Simulation summary

Bi1 Cu1 Te1 (space group C2/c) by DFT (LDA) => density of states within about 0.4 eV of the Fermi energy 0.410 states/eV per atom
Ba3Cu6SiGe2 (space group C2/m), +2.25% biaxial strain in the (001) plane, other dimensions held by DFT (r2SCAN) => density of states within about 0.4 eV of the Fermi energy 0.371 states/eV per atom, mean in-plane stress σ∥ (positive = tensile) 3.889 GPa